DFT results

transition-state theory on ωB97M-V//r²SCAN+rVV10 predicts that the reaction O-H* + Hf(OiPr)4 → O-Hf(OiPr)3* + iPrOH (Hf(OiPr)4 = tetraisopropoxohafnium) at a full inhibitor layer of aniline (bound by aniline + OH* → C6H6N* + H2O; 4.2 per nm²), less one molecule per cell, on non-crystalline HfO₂ with 6.7 surface OH groups per square nanometer (1.19 nm² surface unit cell, gas-phase pressure of 10 Pa) (remark: not checked against measurements; crowded by its periodic images; from a constrained structure, not a true saddle; one patch of a glass that a learned potential made; the true top may be higher; with estimated vibrations) has a log10(k/s⁻¹) from the adsorbed state at 250 °C of -0.7.